crystal  symmetry  system  functional  remark  result  measured
Laves phase Mg2Ir3Si  -  spin-orbit: if heavy  Eliashberg theory (on r²SCAN's linear response, with PBEsol's spin-orbit correction)  -  superconducting temperature by isotropic Eliashberg theory 11.0 K; superconducting temperature by anisotropic Eliashberg theory in r2SCAN, with any correction for spin-orbit coupling 11.5 K; electron-phonon coupling λ 1.58; logarithmic mean energy of the phonons that couple in r2SCAN, with any correction for spin-orbit coupling 8.1 meV; Sommerfeld coefficient γ in r2SCAN, with any correction for spin-orbit coupling 24.10 mJ/(mol K²); London penetration depth without defects in r2SCAN, with any correction for spin-orbit coupling 118 nm  -
triclinic Mg4Zr13O30  P1  -  r²SCAN  -  theoretical least direct gap 4.34 eV  -
Ta3B4  Immm  spin-orbit: if heavy  the Boltzmann equation for a metal (on r²SCAN's electron-phonon coupling, with PBEsol's spin-orbit correction)  -  phonon-limited resistivity at 300 K 11.28 μΩ cm; phonon-limited resistivity at 300 K along the best direction in r2SCAN, with any correction for spin-orbit coupling 9.44 μΩ cm; ratio of the highest to the lowest resistivity by direction in r2SCAN, with any correction for spin-orbit coupling 1.37; mean free path of electrons at 300 K in r2SCAN, with any correction for spin-orbit coupling 10.5 nm; Drude lifetime of the electrons at 300 K in r2SCAN, with any correction for spin-orbit coupling 13.0 fs; resistivity at 300 K of a square wire 8 nm wide in r2SCAN, with any correction for spin-orbit coupling 20.4 μΩ cm  -
triclinic Hg2CoMoO6  P-1  -  r²SCAN+U  -  density 6.90 g/cm³; energy above competing phases 39 meV/atom  -
LiAl2  P63/mmc  -  r²SCAN  -  density 1.86 g/cm³; energy above competing phases 66 meV/atom; cohesive energy 2.99 eV/atom; states at Fermi level 0.29 per eV per atom  -
orthorhombic Sr4Ti4O11  Amm2  -  r²SCAN+DMFT at 600 K with no U on the anions, paramagnetic, from the conductivity under 0.5 eV  -  plasma energy of the conductivity under 0.5 eV by DMFT 1.85 eV  -
CdSbAs  Pna21  -  r²SCAN  -  bulk modulus 43 GPa  -
AgAsS2  Cc  -  HSE06  -  theoretical band gap 1.02 eV  AgAsS2 (phase not stated): band gap = 1.95 eV
tetragonal SrBeI4  I41/amd  (321) surface plane  r²SCAN+rVV10  -  surface energy 0.24 J/m2  -
tetragonal Ti3NbC2N2  P4/mmm  -  r²SCAN  -  magnetic moment 0.00 μB/atom  -
trigonal Ba10PtV6O24  P-3  temperature: 300  Boltzmann equation in r²SCAN+U  -  mean width of the phonons, as a share of their frequency, at 300 K by the Boltzmann equation in r2SCAN+U 8.78 %  -
cubic Cu3WO6  Pa-3  gap: HSE06, wavelength: 193, period: 100, width: 30, height: 150  an index that was given by hand  with an index that was given by hand  wire-grid transmittance at 193 nm 28 %; film's refractive index n at 193 nm 2.21; film's extinction coefficient k at 193 nm 1.16  -